* trigonal LaSc3(BO3)4, holes in the valence band: r2SCAN+SOC highest power factor over relaxation time (300 K) 4.5 ×10¹⁰ W/(m K² s), highest power factor over relaxation time (600 K) 8.9 ×10¹⁰ W/(m K² s), highest power factor over relaxation time (900 K) 11 ×10¹⁰ W/(m K² s)